First-principles data

Task: estimate the HSE06 + SOC result for holes in SrCaZnBi2 (space group Cmc21).
Answer: Seebeck coefficient at 900 K and a carrier concentration of 1e+18 cm⁻³ -22 uV/K, Seebeck coefficient at 900 K and a carrier concentration of 1e+19 cm⁻³ -11 uV/K and Seebeck coefficient at 900 K and a carrier concentration of 1e+20 cm⁻³ 69 uV/K

Q: What does HSE06 + SOC give for electrons as charge carriers in ZrOS (zirconium oxysulfide) (space group P213, #198)?
A: The Seebeck coefficient at 900 K and a carrier concentration of 1e+18 cm⁻³ is -774 uV/K, the Seebeck coefficient at 900 K and a carrier concentration of 1e+19 cm⁻³ is -575 uV/K, the Seebeck coefficient at 900 K and a carrier concentration of 1e+20 cm⁻³ is -377 uV/K and the Seebeck coefficient at 900 K and a carrier concentration of 1e+21 cm⁻³ is -182 uV/K.